Formula	System	Theory	Remark	Result
the reaction HI* → H* + I* on Si-terminated tetragonal MoSi2(112) precovered with 14.5 O per nm²	1.24 nm² cell	harmonic transition-state theory on r²SCAN+rVV10//rev-vdW-DF2	the same calculation in rev-vdW-DF2 missed its lab check on clean surfaces' barriers; the layer has a lower arrangement that the search missed; the surface itself rearranges; may include a further rebuilding of the surface; any barrier to entering the layer is left out	log10 of the reaction probability per collision from the gas (300 °C, if the layer doesn't block it) 0.0
decomposition of adsorbed SiH4 to adsorbed SiH3 and adsorbed H on silicon-terminated C54 TiSi2(111) with 8.8 preadsorbed bromine atoms per square nanometer	1.36 nm² cell	harmonic transition-state theory on rev-vdW-DF2	this method missed its lab check on clean surfaces' barriers; the layer has a lower arrangement that the search missed; the barrier may be too high, as the path starts above the reactants' lowest state; the surface itself rearranges; counts from the reactant's rearranged layer; the top may be too high, as its layer is in a higher form than the reactant's; the search may have missed a lower arrangement of the layer; may include a further rebuilding of the surface; the layer is metastable	log10 of the reaction probability per collision from the gas (300 °C, if the layer doesn't block it) -11.8
decomposition of surface-bound N2H4 to surface-bound NH2NH and H on Mo(110) with 1.7 coadsorbed (CH3)3CN per nm²	1.75 nm² cell	harmonic transition-state theory on optB88-vdW//rev-vdW-DF2	the same calculation in rev-vdW-DF2 missed its lab check on clean surfaces' barriers; any barrier to entering the layer is left out	log10 of the reaction probability per collision from the gas (300 °C, if the layer doesn't block it) 0.0
scission of surface-bound Rh(CH2CHCH2)3 into surface-bound Rh(CH2CHCH2)2 and CH2CHCH2 on Rh(111) predosed with O to 5.1 atoms/nm²	1.57 nm² cell	harmonic transition-state theory on optB88-vdW//rev-vdW-DF2	the same calculation in rev-vdW-DF2 missed its lab check on clean surfaces' barriers; any barrier to entering the layer is left out; only an estimate, as no saddle converged; may be too fast, as any rise to the separated fragments isn't counted	log10 of the reaction probability per collision from the gas (300 °C, if the layer doesn't block it) 0.0
the reaction Cu(hfac)2* → Cu(hfac)* + hfac* on Al-terminated θ-CuAl2(001) precovered with 3.8 CH3 per nm²	1.83 nm² cell, hfac: hexafluoroacetylacetonate	harmonic transition-state theory on optB88-vdW//rev-vdW-DF2	the same calculation in rev-vdW-DF2 missed its lab check on clean surfaces' barriers; the saddle has no imaginary mode on a rigid slab; the surface itself rearranges; the search may have missed a lower arrangement of the layer; may be too fast, as any rise to the separated fragments isn't counted	log10 of the reaction probability per collision from the gas (300 °C, if the layer doesn't block it) 0.0
formation of NH2* and H* from NH3* on the Ru(0001) slab with Cp preadsorbed at a surface density of 1.3 nm⁻²	1.59 nm² cell	harmonic transition-state theory on r²SCAN+rVV10//rev-vdW-DF2	the same calculation in rev-vdW-DF2 missed its lab check on clean surfaces' barriers; any barrier to entering the layer is left out	log10 of the reaction probability per collision from the gas (300 °C, if the layer doesn't block it) -2.4
formation of surface-bound AlI2 and acac fragments from Al(acac)I2 adsorbed on the Al/Co-terminated (110) facet of CoAl	acac: acetylacetonate	harmonic transition-state theory on optB88-vdW//rev-vdW-DF2	the same calculation in rev-vdW-DF2 missed its lab check on barriers; the program warned about an electronic state; the barrier may be far too high, as the path may not begin at the reactant's lowest pose	log10 of the reaction probability per collision from the gas (300 °C) 0.0
surface reaction AlH2I_ads → AlHI_ads + H_ads on RhAl(110), Al/Rh termination	-	harmonic transition-state theory on optB88-vdW//rev-vdW-DF2	the same calculation in rev-vdW-DF2 missed its lab check on barriers	log10 of the reaction probability per collision from the gas (300 °C) 0.0
the reaction AlH3(N(CH3)3)* → AlH3* + N(CH3)3* on Al/Ni-terminated NiAl(110) precovered with 6.4 Cl per nm²	0.94 nm² cell	harmonic transition-state theory on r²SCAN+rVV10//rev-vdW-DF2	the same calculation in rev-vdW-DF2 missed its lab check on clean surfaces' barriers; the search may have missed a lower arrangement of the layer; only an estimate, as no saddle converged; may be too fast, as any rise to the separated fragments isn't counted	log10 of the reaction probability per collision from the gas (300 °C, if the layer doesn't block it) 0.0
reaction [CH3][N]1[SiH]2[N]([CH3])[C]12[CH3]* → cyclo[C(CH3)(NCH3)N(CH3)SiH]* on Ir(111)	-	harmonic transition-state theory on rev-vdW-DF2	this method missed its lab check on barriers; it probably has a faster way to split; further bonds break past the saddle	log10 of the reaction probability per collision from the gas (300 °C) 0.0
reaction O2* → 2 O* on Al-terminated RuAl(100) precovered with 16.7 O per nm²	1.07 nm² cell	harmonic transition-state theory on optB88-vdW//rev-vdW-DF2	the same calculation in rev-vdW-DF2 missed its lab check on clean surfaces' barriers; the layer has a lower arrangement that the search missed; the barrier may be too high, as the path starts above the reactants' lowest state; the surface itself rearranges; counts from the reactant's rearranged layer; the top may be too high, as its layer is in a higher form than the reactant's; any barrier to entering the layer is left out; no saddle was found on the path	log10 of the reaction probability per collision from the gas (300 °C, if the layer doesn't block it) 0.0
reaction Ni(Me-amd)2* → Ni(Me-amd)* + Me-amd* on Ni-terminated δ-Ni2Si(100) (axes b < a < c) precovered with 6.4 CH3 per nm²	1.57 nm² cell, Me-amd: N,N'-dimethylacetamidinate	harmonic transition-state theory on r²SCAN+rVV10//rev-vdW-DF2	the same calculation in rev-vdW-DF2 missed its lab check on clean surfaces' barriers; the barrier may be too high, as the path starts above the reactants' lowest state; the saddle has no imaginary mode on a rigid slab; the surface itself rearranges; the layer rearranges into a higher form than its reference, and a lower one may exist; DFT didn't follow the whole path; the saddle is mainly another motion than the bond's breaking; may be too fast, as any rise to the separated fragments isn't counted	log10 of the reaction probability per collision from the gas (300 °C, if the layer doesn't block it) -0.8